Simulation summary

DFT-PBEsol predicts that L10 NiCu in P4/mmm has an a of 2.467 angstrom, a c-axis length of 3.548 angstrom, a ρ of 9.404 g/cc, an avg. NN distance rNN of 2.467 angstrom, a shortest bond length from Ni to its first coordination sphere of 2.467 angstrom and a maximum first-shell Ni–neighbour separation r_max of 2.488 angstrom.